Within r²SCAN, Si diffusion via vacancies in vanadium nitride (VN) (P-6m2, no. 187) (on the V sublattice, in a pair with one V vacancy) (remark: this method missed its lab check; a structure wasn't relaxed in its final electronic state) is found to have an activation energy of diffusion at a fixed vacancy concentration of 1.84 eV. Within RPBE on r²SCAN geometries, Rh migration by the vacancy mechanism in TiAl3 (I4/mmm) (starting from Rh on Al's site and a vacancy of Al, whose lowest pair has Rh moved to Ti's site) (remark: the same calculation in r2SCAN missed its lab check) is found to have an activation energy of diffusion at a fixed vacancy concentration of 0.85 eV. Within PBEsol on r²SCAN geometries, Ni diffusion via vacancies in niobium disilicide (NbSi2) (P6_222, no. 180) (substitutional on the Nb site, paired with V_Nb) (remark: the same calculation in r2SCAN missed its lab check; an upper bound) is found to have an activation energy of diffusion at a fixed vacancy concentration of 4.45 eV. Sc diffusion via vacancies in TiRu (Pm-3m, no. 221) (Sc substituting for Ru together with an Ru vacancy as the initial state, whose lowest-energy solute-vacancy complex places Sc on an Ti site) was studied in r²SCAN (remark: this method missed its lab check; a structure wasn't relaxed in its final electronic state; may not be converged with the cell's size; an upper bound), where its activation energy of diffusion at a fixed vacancy concentration equals 3.73 eV. Hf diffusion via vacancies in AlOs (Pm-3m, no. 221) (substitutional on the Al site, paired with V_Al) was studied in r²SCAN (remark: this method missed its lab check), where its activation energy of diffusion at a fixed vacancy concentration equals 4.32 eV. Within r²SCAN, Rh migration by the vacancy mechanism in NiSi (Pnma) (starting from Rh on Si's site and a vacancy of Si, whose lowest pair has Rh moved to Ni's site, axes b < a < c) (remark: this method missed its lab check; may not be converged with the cell's size; an upper bound) is found to have an activation energy of diffusion at a fixed vacancy concentration of 0.76 eV. Within optB86b-vdW on r²SCAN geometries, Y migration by the vacancy mechanism in RuSi (Pm-3m) (on Ru's site, paired with a vacancy of Ru) (remark: the same calculation in r2SCAN missed its lab check; may not be converged with the cell's size; an upper bound) is found to have an activation energy of diffusion at a fixed vacancy concentration of 2.62 eV. Within optB86b-vdW on r²SCAN geometries, Zn diffusion via vacancies in niobium monocarbide (NbC) (Fm-3m, no. 225) (substitutional on the C site, paired with V_C) (remark: the same calculation in r2SCAN missed its lab check) is found to have an activation energy of diffusion at a fixed vacancy concentration of 2.77 eV. Within PBEsol on r²SCAN geometries, Si migration by the vacancy mechanism in ScAl (Pm-3m) (on Al's site, paired with a vacancy of Al) (remark: the same calculation in r2SCAN missed its lab check; the whole cell distorts, so it may depend on the cell's size; an upper bound) is found to have an activation energy of diffusion at a fixed vacancy concentration of 2.37 eV. Within RPBE on r²SCAN geometries, Rh diffusion via vacancies in zirconium nitride (ZrN) (Fm-3m, no. 225) (substitutional on the N site, paired with V_N) (remark: the same calculation in r2SCAN missed its lab check) is found to have an activation energy of diffusion at a fixed vacancy concentration of 3.02 eV. Mg diffusion via vacancies in zirconium diboride (ZrB2) (P6/mmm, no. 191) (substitutional on the Zr site, paired with V_Zr) was studied in optB86b-vdW on r²SCAN geometries (remark: the same calculation in r2SCAN missed its lab check; may not be converged with the cell's size), where its activation energy of diffusion at a fixed vacancy concentration equals 5.50 eV. Y diffusion via vacancies in ditantalum nitride (Ta2N) (P-31m, no. 162) (substitutional on the Ta site, paired with V_Ta) was studied in PBEsol on r²SCAN geometries (remark: the same calculation in r2SCAN missed its lab check), where its activation energy of diffusion at a fixed vacancy concentration equals 3.60 eV.